Simulation summary

According to r2SCAN+rVV10, CuAg2P (Cmcm) has a total magnetic moment per atom of 0.00 μB/atom.
According to DFT-r2SCAN, tetragonal Ba3Sc2V2P2O5 (I4/mmm, #139) has a total magnetic moment per atom of 0.00 μB/atom.
At the DFT-r2SCAN level, orthorhombic Sr3ZrSe5 (Pnma, #62) shows a total magnetic moment per atom of 0.00 μB/atom.
According to r2SCAN+rVV10, Sr3Sn2S7 (Pbam) has a total magnetic moment per atom of 0.00 μB/atom.
According to r2SCAN+rVV10, triclinic AuSbO2 (P1, #1) has a total magnetic moment per atom of 0.00 μB/atom.
According to DFT-r2SCAN, rhombohedral KFe3 (R-3m, #166) has a total magnetic moment per atom of 0.00 μB/atom.
According to DFT-r2SCAN, cubic RhZn (Pm-3m, #221) has a total magnetic moment per atom of 0.00 μB/atom.
At the DFT-r2SCAN level, trigonal CaBi2ZrS6 (P-3m1, #164) shows a total magnetic moment per atom of 0.00 μB/atom.
At the r2SCAN+rVV10 level, Y2TaPdS6 (P-1) (remark: the magnetic order is undecided) shows a total magnetic moment per atom of 0.03 μB/atom.
According to r2SCAN+rVV10, orthorhombic CaPbCdSnTe4 (Pmmm, #47) has a total magnetic moment per atom of 0.00 μB/atom.
According to DFT-r2SCAN, rhombohedral Co4Si7 (R-3m, #166) has a total magnetic moment per atom of 0.00 μB/atom.
At the DFT-r2SCAN level, orthorhombic LuGaHfO5 (Pnma, #62) shows a total magnetic moment per atom of 0.00 μB/atom.
According to DFT-r2SCAN, SrScO (P4/nmm) (remark: the magnetic order is undecided) has a total magnetic moment per atom of 0.00 μB/atom.
At the DFT-r2SCAN level, orthorhombic TiVWB3 (Pmn21, #31) shows a total magnetic moment per atom of 0.00 μB/atom.
According to DFT-r2SCAN, monoclinic CuIn2WO4 (P2/m, #10) has a total magnetic moment per atom of 0.00 μB/atom.
At the DFT-r2SCAN level, rhombohedral NaAtF6 (R-3, #148) shows a total magnetic moment per atom of 0.00 μB/atom.